First-principles data

Task: estimate the DFT-PBE result for Ti2CN in R-3m, #166.
Answer: mean density of states in a window of roughly ±0.2 eV centred on EF 0.323 states/eV per atom and average Fermi velocity 6.138 10⁵ m/s

Q: What does DFT-PBE give for the Ta2O5(010) surface in Cmmm, #65 (19.7 Å film)?
A: The specific surface energy is 0.59 J/m².

Q: What does DFT-PBEsol give for B_{C} (site 3 of 5) in Si6C5Ge in P1, #1 (1 in 10) (remark: doubtful: it includes the strain energy of another functional's geometry)?
A: The ΔE_sub is 0.08 eV.

Q: What does DFT-r2SCAN give for N_{O} (next to 2 Sn) in Ba3Ti2SnO9 in Cmm2, #35 (11.1% N)?
A: The unit-cell parameter a is 5.709 Å, the unit-cell edge length b is 17.18 Å, the lattice constant c is 4.154 Å, the average nearest-neighbor distance at the 2-coordinate dopant site is 2.077 Å and the ΔV_atom/V_atom is 1.537 %.